DFT results

At the DFT-r2SCAN level, Cd5(PO4)3Cl (space group P63/m) shows a band gap pressure coefficient of 69.7 meV/GPa, a calculated derivative of the band gap with respect to ln V of -6.69 eV, a calculated a_V (lowest direct gap) of -6.69 eV and a bulk modulus under hydrostatic loading of 95.9 GPa. At the r²SCAN+rVV10 level, C3H8ON2 (space group Fdd2) shows a band gap pressure coefficient of 179 meV/GPa, a calculated derivative of the band gap with respect to ln V of -2.15 eV, a calculated a_V (lowest direct gap) of -2.42 eV and a bulk modulus under hydrostatic loading of 12.0 GPa. At the DFT-r2SCAN level, BaBiAsO6 (space group P312) shows a band gap pressure coefficient of 45.1 meV/GPa, a calculated derivative of the band gap with respect to ln V of -3.99 eV, a calculated a_V (lowest direct gap) of -3.95 eV and a bulk modulus under hydrostatic loading of 88.6 GPa. At the r²SCAN+U level, Bi6FeTi4O18 (space group Fmm2) shows a band gap pressure coefficient of -62.5 meV/GPa, a calculated derivative of the band gap with respect to ln V of 4.18 eV, a calculated a_V (lowest direct gap) of 4.01 eV, a logarithmic volume derivative of the magnetic moment of 0.08 and a bulk modulus under hydrostatic loading of 66.9 GPa. At the r²SCAN+U level, AgV2(P2O7)2 (space group P-1) shows a band gap pressure coefficient of -15.9 meV/GPa, a calculated derivative of the band gap with respect to ln V of 1.13 eV, a calculated a_V (lowest direct gap) of 1.13 eV, a logarithmic volume derivative of the magnetic moment of 0.12 and a bulk modulus under hydrostatic loading of 71.2 GPa. According to r²SCAN+rVV10, Sr2AuP (space group P21/m) has a band gap pressure coefficient of -44.2 meV/GPa, a calculated derivative of the band gap with respect to ln V of 2.13 eV, a calculated a_V (lowest direct gap) of 2.10 eV and a bulk modulus under hydrostatic loading of 48.2 GPa. At the DFT-r2SCAN level, Na3CaB5O10 (space group P-1) shows a band gap pressure coefficient of 96.9 meV/GPa, a calculated derivative of the band gap with respect to ln V of -4.01 eV, a calculated a_V (lowest direct gap) of -4.34 eV and a bulk modulus under hydrostatic loading of 41.4 GPa. According to DFT-r2SCAN, half-Heusler YAuSn has a band gap pressure coefficient of 8.2 meV/GPa, a calculated derivative of the band gap with respect to ln V of -0.73 eV, a calculated a_V (lowest direct gap) of -7.96 eV and a bulk modulus under hydrostatic loading of 88.9 GPa. According to r²SCAN+rVV10, C24H24O2S6 (space group P-1) has a band gap pressure coefficient of -107 meV/GPa, a calculated derivative of the band gap with respect to ln V of 1.17 eV, a calculated a_V (lowest direct gap) of 0.99 eV and a bulk modulus under hydrostatic loading of 10.9 GPa. According to r²SCAN+rVV10, β-ReCl4 has a band gap pressure coefficient of -61.0 meV/GPa, a calculated derivative of the band gap with respect to ln V of 0.94 eV, a calculated a_V (lowest direct gap) of 0.60 eV, a logarithmic volume derivative of the magnetic moment of 0.21 and a bulk modulus under hydrostatic loading of 15.5 GPa. At the r²SCAN+U level, Ca2MnO3 (space group I4/mmm) shows a band gap pressure coefficient of 29.9 meV/GPa, a calculated derivative of the band gap with respect to ln V of -3.75 eV, a logarithmic volume derivative of the magnetic moment of 0.07 and a bulk modulus under hydrostatic loading of 125 GPa. According to r²SCAN+U, double perovskite NiMnSc2O6 has a band gap pressure coefficient of 14.9 meV/GPa, a calculated derivative of the band gap with respect to ln V of -2.90 eV, a calculated a_V (lowest direct gap) of -2.52 eV, a logarithmic volume derivative of the magnetic moment of 0.21 and a bulk modulus under hydrostatic loading of 195 GPa. At the r²SCAN+rVV10 level, GdYH2I4 (space group P-6m2) shows a band gap pressure coefficient of -25.7 meV/GPa, a calculated derivative of the band gap with respect to ln V of 0.60 eV, a calculated a_V (lowest direct gap) of 0.53 eV, a logarithmic volume derivative of the magnetic moment of 0.00 and a bulk modulus under hydrostatic loading of 23.1 GPa. At the r²SCAN+U level, SrFe2O4 (space group P21/c) shows a band gap pressure coefficient of -6.8 meV/GPa, a calculated derivative of the band gap with respect to ln V of 0.55 eV, a calculated a_V (lowest direct gap) of 0.39 eV, a logarithmic volume derivative of the magnetic moment of 0.08 and a bulk modulus under hydrostatic loading of 80.5 GPa. According to r²SCAN+rVV10, Ca2ZrSe4 (space group Pbam) has a band gap pressure coefficient of -48.2 meV/GPa, a calculated derivative of the band gap with respect to ln V of 2.61 eV, a calculated a_V (lowest direct gap) of 2.61 eV and a bulk modulus under hydrostatic loading of 54.3 GPa. At the DFT-r2SCAN level, Sr2YGaS5 (space group Cmc21) shows a band gap pressure coefficient of -13.2 meV/GPa, a calculated derivative of the band gap with respect to ln V of 0.63 eV, a calculated a_V (lowest direct gap) of 0.63 eV and a bulk modulus under hydrostatic loading of 47.9 GPa.